When Cd3Zn4Se7 (R3m) is calculated with HSE06 hybrid DFT, the length of lattice vector a is 4.156 Å, the unit-cell edge length c is 71.86 Å, the volumetric mass density is 5.338 g/cm^3, the average nearest-neighbor distance ⟨dNN⟩ is 2.515 Å, the shortest Cd–X distance (X in the first shell) is 2.611 Å and the distance from Cd to its farthest first-shell neighbor is 2.649 Å.